DFT results

zinc-blende GeSi, $\mathrm{I_{Ge}}$ center | HSE06 | distance from the I atom to its nearest neighbour, Si (charge +2): 2.70 Å | displacement of the I atom from the lattice site (charge +2): 0.04 Å | distance from the I atom to its nearest neighbour, Si (charge +1): 2.71 Å | displacement of the I atom from the lattice site (charge +1): 0.11 Å | distance from the I atom to its nearest neighbour, Si (charge 0): 2.67 Å | displacement of the I atom from the lattice site (charge 0): 0.15 Å
3C-SiC, $\mathrm{I_{C}}$ center | DD-RSH-CAM | distance from the I atom to its nearest neighbour, Si (charge +2): 2.42 Å | displacement of the I atom from the lattice site (charge +2): 0.03 Å | distance from the I atom to its nearest neighbour, Si (charge +1): 2.44 Å | displacement of the I atom from the lattice site (charge +1): 0.03 Å